DFT results

Within r2SCAN, a neutral Ir vacancy in Ca5Ir3O12 (P-62m) (Ir-rich) (remark: ends as Ca on Ir's site, 3.9 Å from a vacancy of Ca) is found to have an E<sub>f</sub> of 3.70 eV.
Within r2SCAN, a neutral missing palladium atom (v<sub>Pd</sub>) in pentlandite-type Co<sub>8</sub>PdS<sub>8</sub> (Pd-rich limit) (remark: ends as Co on Pd's site beside a vacancy of Co) is found to have an E<sub>f</sub> of 0.88 eV.